Calculations on ScICl (P1) with rev-vdW-DF2 yield a theoretical band gap of 0.0 eV. Calculations on C2H4N2S2 (P21/c) (external pressure of 1 GPa) with DD-r²SCANH yield a theoretical band gap of 4.1 eV. Calculations on Nb2MoO8 (Cmm2) with evGW@r²SCAN yield a theoretical band gap of 3.0 eV. With DFT (PBEsol), we obtain for In2AgSb (P4/mmm) a theoretical band gap of 0.0 eV. With WC, we obtain for Sc5RhPd4 (P4/mmm) a theoretical band gap of 0.0 eV. Calculations on Zr2Nb2Ta4SiGe3 (I4mm) with r²SCAN-L yield a theoretical band gap of 0.0 eV. With hybrid DFT (HSE06), we obtain for La4As2SbBi (P2/m) a theoretical band gap of 0.0 eV. Calculations on Pt6InAl (P4/mmm) with DFT (PBEsol) yield a theoretical band gap of 0.0 eV. With AM05, we obtain for Mg12Zn2In3Ga (P-6) (under biaxial strain of +3% in the (10-10) plane, other dimensions fixed) a theoretical band gap of 0.0 eV. Calculations on Cs2RbCoO6 (Fm-3m) with HSEsol yield a theoretical band gap of 1.0 eV. Calculations on NiAg6 (I4/mmm) with hybrid DFT (HSE06) yield a theoretical band gap of 0.0 eV. With DFT (PBEsol), we obtain for V2Au2Al3Ga (Fmmm) (fixed Ti2Au2Al3Ga cell) a theoretical band gap of 0.0 eV. With DFT (r2SCAN), we obtain for a sheet of HfZrS2Te2 (+1.5% uniaxial strain in its plane, at right angles to a shortest lattice vector) a theoretical band gap of 0.0 eV. Calculations on Nb5Si3 (I4/mcm) (under uniaxial strain of -1.5% in the [100] direction) with DFT (r2SCAN) yield a theoretical band gap of 0.0 eV. As measured, unstrained Nb5Si3 (I4/mcm) has a band gap of 0 eV (metallic, no gap). With DFT (r2SCAN), we obtain for NbW2CoAl2 (Pmma) a theoretical band gap of 0.0 eV. Calculations on Cd3Hg2S5 (Imm2) with HSE12 yield a theoretical band gap of 1.6 eV.